r²SCAN gives NiPdAgSn (space group P4/nmm) (1 + 1 superlattice) (remark: doubtful: it includes the strain energy of another functional's geometry) a formation energy of -0.17 eV atom⁻¹.

LDA predicts that trigonal NbWSeSTe2 (space group P3m1, no. 156) (superlattice with 1/1 periodicity) (remark: doubtful) has a N(E) within ~0.4 eV of E_F of 0.468 states/eV per atom.

PBEsol gives trigonal In2Al4As4BiP (space group P3m1, no. 156) (superlattice with 2/2 periodicity) a formation energy of -0.24 eV atom⁻¹.

PBE+D3 predicts that an ultrathin sheet of BiSbSe2Te has a calculated minimum direct energy gap of 1.211 eV.

MACE-MPA-0 (machine-learned potential) predicts that Sr2Pd4As2SbP (space group P4mm) (2 + 2 superlattice) has a volume of 20.7 A^3/atom.

PBE predicts that trigonal Mn2Cd2AsPI2 (space group P3m1, no. 156) (superlattice with 2/2 periodicity) (remark: doubtful: differences from other cells or methods may come from unequal k-meshes, smearings or other settings) has a N(E) within ~0.4 eV of E_F of 0.455 states/eV per atom, a spin polarization around the Fermi energy of -13.56 % and a largest local spin magnetic moment μ_spin of 3.893 μB.

HSE06@PBE gives an ultrathin sheet of InGaTe2 a calculated minimum direct energy gap of 2.058 eV.

PET-OMAD-S (machine-learned potential) predicts that trigonal Be2YNbSiGe (space group P-3m1, no. 164) (superlattice with 2/2 periodicity) has a formation energy of -0.57 eV atom⁻¹.